| Crystal | Space group | Case | Theory | Speed of sound (longitudinal, polycrystalline) [km/s] | Shear sound speed (polycrystalline) [km/s] | θD from the mean sound velocity [K] |
|---|---|---|---|---|---|---|
| W3Pb | Pm-3n | on the lattice of W3Ge | PET-OMAD-S (machine-learned potential) | 5.288 | 2.597 | 350.9 |
| cubic K2RuI6 | Fm-3m, No. 225 | - | MACE-MPA-0 (machine-learned potential) | 1.702 | 0.719 | 70.40 |